Calculated properties

[DFT-r2SCAN] La₂Ni₂Ge₃ (Cmcm, no. 63): reflectivity at 450 nm = 47 %, reflectivity at 550 nm = 47 %, reflectivity at 633 nm = 50 %, reflectivity at 650 nm = 50 %
[DFT-r2SCAN] CaRh₃GeSi (P-6m2, no. 187): ε_1 at 633 nm = -3.9, optical dielectric constant (imaginary part, 633 nm) = 17
[DFT-HSE06] Cs₄Rb₃KH₈ (R-3m, no. 166): calculated energy gap including spin-orbit interaction = 3.33 eV
[DFT-r2SCAN] ScZrFe₂ (P4/mmm, no. 123): CIE 1976 lightness = 75, redness (a*) = -1, b* coordinate in CIELAB colour space = 0.00, C* value in CIELAB color space = 1